{"compound": "GaAlO3", "space_group": "#161", "system": "-1% uniaxial deformation along [0001]", "method": "DFT (PBEsol)", "E_strain [meV atom⁻¹]": 1.023, "applied uniaxial stress (σ > 0 for tension) [GPa]": -3.334}
{"compound": "SnCl4", "space_group": "P2/c", "system": "+2.4% biaxial strain in the (001) plane", "method": "SevenNet-l3i5+D3(BJ) (machine-learned potential)", "E_strain [meV atom⁻¹]": 1.951, "mean in-plane stress σ∥ (positive = tensile) [GPa]": 0.444}
{"compound": "ordered W0.75Mo0.25S2", "system": "freestanding sheet, uniaxially strained in-plane by -2%, normal to a shortest lattice vector", "method": "Stillinger-Weber (force field)", "E_strain [meV atom⁻¹]": 4.192, "uniaxial stress (tension positive) [N/m]": -2.385}
{"compound": "Mn2OS", "space_group": "#11", "system": "-0.8% (100) biaxial strain", "method": "SevenNet-l3i5 (machine-learned potential)", "remark": "doubtful: it relaxed to a cell whose proportions differ from the given one's by over 8%", "E_strain [meV atom⁻¹]": 1.178, "mean in-plane stress σ∥ (positive = tensile) [GPa]": -1.517}
{"compound": "cubic SrTiO3", "space_group": "#221", "system": "(001) biaxial strain, ε∥ = -4.5%, ε⊥ = 0", "method": "LAK", "E_strain [meV atom⁻¹]": 82.82, "mean in-plane stress σ∥ (positive = tensile) [GPa]": -27.27}
{"compound": "RuWO5", "space_group": "#38", "system": "+0.75% (100) biaxial strain", "method": "r2SCAN meta-GGA", "remark": "doubtful: it includes the strain energy of another functional's geometry", "E_strain [meV atom⁻¹]": 0.422}
{"compound": "V2SiN2S2", "space_group": "#187", "system": "-2.4% (0001) biaxial strain", "method": "r²SCAN+rVV10", "E_strain [meV atom⁻¹]": 23.52, "mean in-plane stress σ∥ (positive = tensile) [GPa]": -14.20}
{"compound": "alpha-CsCl", "space_group": "Pm-3m", "system": "+1% biaxial strain in the (111) plane", "method": "DFT (PBEsol)", "E_strain [meV atom⁻¹]": 0.664, "mean in-plane stress σ∥ (positive = tensile) [GPa]": 0.316}